crystal; system; method; remark; result
product complex of the gas-phase protolysis NbCp(CO)4 + CH3OH → Nb(CH3O)(CO)4 + CpH; singlet state; ωB97X-D3(BJ); -; "d(Nb–C) for the bond broken by the reaction 2.30 Å; Mayer bond order of the reaction's scissile Nb–C bond 2.15; d(H–O) for the bond broken by the reaction 4.31 Å; Mayer bond order of the reaction's scissile H–O bond 0.00; distance between the Nb and O atoms that become bonded in the reaction 2.04 Å; MBO of the Nb–O bond that forms in the reaction 0.80"
gaseous Nb(tBu)F4⁺; doublet, cation of: (tert-butyl)tetrafluoroniobium; ωB97X-D3(BJ); the ion is at best metastable; "distance from central Nb to ligand C 2.550 Å; minimum center–ligand bond length r(Nb–F) 1.808 Å; max. central atom-ligand distance d(Nb-F) 1.814 Å; minimum C-Nb-F angle 82 deg; θ_max(C–Nb–F) 179 deg; smallest F–Nb–F valence angle 97 deg"